Formula, System, Method, Remark, Result
Al-terminated θ-CuAl2(110) roughened by 0.75 monolayer of its own atoms on random lattice sites, "mean of 2 samples, cut with its top layer 1.35 Å above the next (Al) layer, termination variant 1, 163 Å² surface cell", PBEsol + Boltzmann transport, the same calculation in r2SCAN missed its lab check on pure metals, "diffuseness 1 - p of electron scattering (share of drift momentum lost, 0 if specular) 0.868; added resistivity times thickness per surface of a thick film (averaged over current directions) 10.84 μΩ cm nm; added resistivity times thickness per surface of a thick film (current along [001]) 10.08 μΩ cm nm; added resistivity times thickness per surface of a thick film (current along [1-10]) 11.60 μΩ cm nm"
fcc Rh(100) with one adsorbed Ti atom per cell, 116 Å² surface cell, r2SCAN + Boltzmann transport, this method missed its lab check, "diffuseness 1 - p of electron scattering (share of drift momentum lost, 0 if specular) 0.527; added resistivity times thickness per surface of a thick film 3.51 μΩ cm nm; diffuse-scattering cross-section per defect 13.6 Å²; rise in resistivity times thickness over the clean surface's, scaled to one defect per nm² 0.91 μΩ cm nm"
one fluorine atom per cell adsorbed on CsCl-type IrAl(110), surface unit cell of area 101 Å², LAK + Boltzmann transport, the same calculation in r2SCAN missed its lab check on pure metals; a wider cell would probably scatter more, "diffuseness 1 - p of electron scattering (share of drift momentum lost, 0 if specular) 0.296; added resistivity times thickness per surface of a thick film (averaged over current directions) 14.47 μΩ cm nm; added resistivity times thickness per surface of a thick film (current along [001]) 2.38 μΩ cm nm; added resistivity times thickness per surface of a thick film (current along [1-10]) 26.92 μΩ cm nm; diffuse-scattering cross-section per defect 1.2 Å²; rise in resistivity times thickness over the clean surface's, scaled to one defect per nm² 0.58 μΩ cm nm"
bcc W(110) roughened by 0.75 monolayer of its own atoms on random lattice sites, "mean of 2 samples, 114 Å² surface cell", PBEsol + spin-orbit coupling + Boltzmann transport, the same calculation in r2SCAN missed its lab check, "diffuseness 1 - p of electron scattering (share of drift momentum lost, 0 if specular) 0.658; added resistivity times thickness per surface of a thick film (averaged over current directions) 10.37 μΩ cm nm; added resistivity times thickness per surface of a thick film (current along [001]) 12.33 μΩ cm nm; added resistivity times thickness per surface of a thick film (current along [1-10]) 8.40 μΩ cm nm"
"pristine, atomically flat bcc Mo(111)", surface unit cell of area 155 Å², PBEsol + Boltzmann transport, the same calculation in r2SCAN missed its lab check, "diffuseness 1 - p of electron scattering (share of drift momentum lost, 0 if specular) 0.956; added resistivity times thickness per surface of a thick film 10.76 μΩ cm nm; diffuseness 1 - p of electron scattering (share of drift momentum lost, 0 if specular) (before relaxation) 0.903; added resistivity times thickness per surface of a thick film (if it were fully diffuse) 11.25 μΩ cm nm"
CsCl-type NiAl(110) under a thin melt-quenched Ta layer, "layer of 26 atoms per nm², mean of 2 samples, 93 Å² surface cell", LAK + Boltzmann transport, "the same calculation in r2SCAN missed its lab check on pure metals; a learned potential made the layer; so thin a layer can crystallize, which makes the result depend on the cell", "diffuseness 1 - p of electron scattering (share of drift momentum lost, 0 if specular) 0.665; added resistivity times thickness per surface of a thick film (averaged over current directions) 9.25 μΩ cm nm; added resistivity times thickness per surface of a thick film (current along [001]) 5.44 μΩ cm nm; added resistivity times thickness per surface of a thick film (current along [1-10]) 13.08 μΩ cm nm"
hcp Ru(0001) roughened by a compact island of about half a monolayer of its own atoms, surface unit cell of area 101 Å², PBEsol + Boltzmann transport, the same calculation in r2SCAN missed its lab check, "diffuseness 1 - p of electron scattering (share of drift momentum lost, 0 if specular) 0.719; added resistivity times thickness per surface of a thick film 5.17 μΩ cm nm"
"aluminum-terminated R3̄c Al₅Mo(0001) with an atomically flat, uncontaminated surface", (1×1) slab, PBEsol + Boltzmann transport, the same calculation in r2SCAN missed its lab check on pure metals, "diffuseness 1 - p of electron scattering (share of drift momentum lost, 0 if specular) 0.419; added resistivity times thickness per surface of a thick film 19.85 μΩ cm nm; diffuseness 1 - p of electron scattering (share of drift momentum lost, 0 if specular) (before relaxation) 0.433; added resistivity times thickness per surface of a thick film (if it were fully diffuse) 47.42 μΩ cm nm"
fcc Ir(111) roughened by a two-layer-high mound of about one monolayer of its own atoms, 102 Å² surface cell, PBEsol + Boltzmann transport, the same calculation in r2SCAN missed its lab check, "diffuseness 1 - p of electron scattering (share of drift momentum lost, 0 if specular) 0.904; added resistivity times thickness per surface of a thick film 5.31 μΩ cm nm"
hcp Ru(0001) under a thin melt-quenched SiO2 layer deposited with about 4 extra O atoms per nm², "layer loading 42 atoms per square nanometre, mean of 2 model structures, 101 Å² cell in plane", PBEsol + Boltzmann transport, the same calculation in r2SCAN missed its lab check; a learned potential made the layer, "diffuseness 1 - p of electron scattering (share of drift momentum lost, 0 if specular) 0.635; added resistivity times thickness per surface of a thick film 4.57 μΩ cm nm"
hexagonal close-packed ruthenium (112̄0) with a thin melt-quenched Al₂O₃ cap layer, "layer loading 50 atoms per square nanometre, mean of 2 model structures, 80 Å² cell in plane", LAK + Boltzmann transport, the same calculation in r2SCAN missed its lab check; a learned potential made the layer, "diffuseness 1 - p of electron scattering (share of drift momentum lost, 0 if specular) 0.805; added resistivity times thickness per surface of a thick film (averaged over current directions) 6.18 μΩ cm nm; added resistivity times thickness per surface of a thick film (current along [0001]) 3.44 μΩ cm nm; added resistivity times thickness per surface of a thick film (current along [1-100]) 8.91 μΩ cm nm"
H/Al(111) (fcc Al) at 8.1 H atoms/nm² after random deposition and annealing, "sample-averaged (N = 2), 111 Å² surface area per cell", PBEsol + Boltzmann transport, the same calculation in r2SCAN missed its lab check, "diffuseness 1 - p of electron scattering (share of drift momentum lost, 0 if specular) 0.791; added resistivity times thickness per surface of a thick film 7.07 μΩ cm nm"
"P21/m AuAl(010) with a flat, clean surface", "160 Å² surface cell, cell with β = 92°", r2SCAN + Boltzmann transport, this method missed its lab check on pure metals, "diffuseness 1 - p of electron scattering (share of drift momentum lost, 0 if specular) 0.233; added resistivity times thickness per surface of a thick film (averaged over current directions) 4.77 μΩ cm nm; added resistivity times thickness per surface of a thick film (current along [100]) 6.91 μΩ cm nm; added resistivity times thickness per surface of a thick film (current perpendicular to [100]) 2.61 μΩ cm nm; diffuseness 1 - p of electron scattering (share of drift momentum lost, 0 if specular) (before relaxation) 0.227; added resistivity times thickness per surface of a thick film (if it were fully diffuse) 20.48 μΩ cm nm"
"IrSi (MnP-type) (101) plane, Si-terminated, no roughness or adsorbates", "cut with its top layer 0.52 Å above the next (Si) layer, termination variant 1, primitive surface cell", LAK + Boltzmann transport, the same calculation in r2SCAN missed its lab check on pure metals, "diffuseness 1 - p of electron scattering (share of drift momentum lost, 0 if specular) 0.767; added resistivity times thickness per surface of a thick film (averaged over current directions) 26.55 μΩ cm nm; added resistivity times thickness per surface of a thick film (current along [010]) 0.38 μΩ cm nm; added resistivity times thickness per surface of a thick film (current along [10-1]) 52.81 μΩ cm nm; diffuseness 1 - p of electron scattering (share of drift momentum lost, 0 if specular) (before relaxation) 0.687; added resistivity times thickness per surface of a thick film (if it were fully diffuse) 34.61 μΩ cm nm"
bcc Mo(110) under a thin melt-quenched Ru layer, "layer loading 28 atoms per square nanometre, mean of 2 model structures, 112 Å² cell in plane", LAK + Boltzmann transport, "the same calculation in r2SCAN missed its lab check; a learned potential made the layer; so thin a layer can crystallize, which makes the result depend on the cell; the samples are probably one ordered structure", "diffuseness 1 - p of electron scattering (share of drift momentum lost, 0 if specular) 0.396; added resistivity times thickness per surface of a thick film (averaged over current directions) 4.31 μΩ cm nm; added resistivity times thickness per surface of a thick film (current along [001]) 5.48 μΩ cm nm; added resistivity times thickness per surface of a thick film (current along [1-10]) 3.14 μΩ cm nm"
bcc Mo(211) under a thin melt-quenched SiO2 layer deposited with about 4 extra O atoms per nm², "layer loading 43 atoms per square nanometre, mean of 2 model structures, 146 Å² cell in plane", LAK + Boltzmann transport, the same calculation in r2SCAN missed its lab check; a learned potential made the layer, "diffuseness 1 - p of electron scattering (share of drift momentum lost, 0 if specular) 0.734; added resistivity times thickness per surface of a thick film (averaged over current directions) 8.70 μΩ cm nm; added resistivity times thickness per surface of a thick film (current along [1-1-1]) 7.66 μΩ cm nm; added resistivity times thickness per surface of a thick film (current along [01-1]) 9.75 μΩ cm nm"
C54 TiSi2(001) under a thin melt-quenched SiO2 layer, "layer of 38 atoms per nm², mean of 2 samples, 157 Å² surface cell, with a the shortest axis and c the longest", LAK + Boltzmann transport, the same calculation in r2SCAN missed its lab check on pure metals; a learned potential made the layer; the bare face reconstructs in this cell, "diffuseness 1 - p of electron scattering (share of drift momentum lost, 0 if specular) 0.733; added resistivity times thickness per surface of a thick film (averaged over current directions) 11.99 μΩ cm nm; added resistivity times thickness per surface of a thick film (current along [100]) 13.28 μΩ cm nm; added resistivity times thickness per surface of a thick film (current along [010]) 10.68 μΩ cm nm"
thin melt-quenched Al₂O₃ film on fcc Cu(110), "layer loading 51 atoms per square nanometre, mean of 2 model structures, 108 Å² cell in plane", LAK + Boltzmann transport, the same calculation in r2SCAN missed its lab check; a learned potential made the layer, "diffuseness 1 - p of electron scattering (share of drift momentum lost, 0 if specular) 0.459; added resistivity times thickness per surface of a thick film (averaged over current directions) 6.05 μΩ cm nm; added resistivity times thickness per surface of a thick film (current along [1-10]) 6.25 μΩ cm nm; added resistivity times thickness per surface of a thick film (current along [001]) 5.86 μΩ cm nm"
"Ni-terminated δ-Ni2Si(100) with a flat, clean surface", "cut with its top layer 0.63 Å above the next (Ni) layer, termination variant 1, primitive surface cell", LAK + Boltzmann transport, the same calculation in r2SCAN missed its lab check on pure metals, "diffuseness 1 - p of electron scattering (share of drift momentum lost, 0 if specular) 0.515; added resistivity times thickness per surface of a thick film (averaged over current directions) 11.35 μΩ cm nm; added resistivity times thickness per surface of a thick film (current along [010]) 10.74 μΩ cm nm; added resistivity times thickness per surface of a thick film (current along [001]) 12.00 μΩ cm nm; diffuseness 1 - p of electron scattering (share of drift momentum lost, 0 if specular) (before relaxation) 0.498; added resistivity times thickness per surface of a thick film (if it were fully diffuse) 22.04 μΩ cm nm"
bcc Mo(110) capped with a thin melt-quenched Al₂O₃ layer, "layer loading 49 atoms per square nanometre, mean of 2 model structures, 112 Å² cell in plane", LAK + Boltzmann transport, the same calculation in r2SCAN missed its lab check; a learned potential made the layer, "diffuseness 1 - p of electron scattering (share of drift momentum lost, 0 if specular) 0.644; added resistivity times thickness per surface of a thick film (averaged over current directions) 7.01 μΩ cm nm; added resistivity times thickness per surface of a thick film (current along [001]) 8.08 μΩ cm nm; added resistivity times thickness per surface of a thick film (current along [1-10]) 5.94 μΩ cm nm"
one nitrogen atom per cell adsorbed on MnP-type NiSi(010), surface unit cell of area 114 Å², r2SCAN + Boltzmann transport, this method missed its lab check on pure metals, "diffuseness 1 - p of electron scattering (share of drift momentum lost, 0 if specular) 0.737; added resistivity times thickness per surface of a thick film (averaged over current directions) 15.98 μΩ cm nm; added resistivity times thickness per surface of a thick film (current along [100]) 12.63 μΩ cm nm; added resistivity times thickness per surface of a thick film (current along [001]) 19.33 μΩ cm nm; diffuse-scattering cross-section per defect 39.2 Å²; rise in resistivity times thickness over the clean surface's, scaled to one defect per nm² 8.50 μΩ cm nm"
fluorite CoSi₂(111) slab with 8.2 C atoms per nm² placed at random on its Si-terminated surface and then annealed, "mean (n = 2), as-cut d12 = 0.77 Å from top layer to next (Co) layer, surface cell A = 147 Å²", LAK + Boltzmann transport, the same calculation in r2SCAN missed its lab check on pure metals, "diffuseness 1 - p of electron scattering (share of drift momentum lost, 0 if specular) 0.792; added resistivity times thickness per surface of a thick film 15.08 μΩ cm nm"
fcc Al(111) with a thin Ta capping layer prepared by melt-quenching, "layer loading 29 atoms per square nanometre, mean of 2 model structures, 111 Å² cell in plane", LAK + Boltzmann transport, "the same calculation in r2SCAN missed its lab check; a learned potential made the layer; so thin a layer can crystallize, which makes the result depend on the cell", "diffuseness 1 - p of electron scattering (share of drift momentum lost, 0 if specular) 0.947; added resistivity times thickness per surface of a thick film 9.16 μΩ cm nm"
Pmmn Cu3Al(100) with one adsorbed C atom per cell, "92 Å² surface cell, with the a axis shorter than b", LAK + Boltzmann transport, the same calculation in r2SCAN missed its lab check on pure metals, "diffuseness 1 - p of electron scattering (share of drift momentum lost, 0 if specular) 0.536; added resistivity times thickness per surface of a thick film (averaged over current directions) 9.47 μΩ cm nm; added resistivity times thickness per surface of a thick film (current along [001]) 8.62 μΩ cm nm; added resistivity times thickness per surface of a thick film (current along [010]) 10.32 μΩ cm nm; diffuse-scattering cross-section per defect 39.8 Å²; rise in resistivity times thickness over the clean surface's, scaled to one defect per nm² 7.03 μΩ cm nm"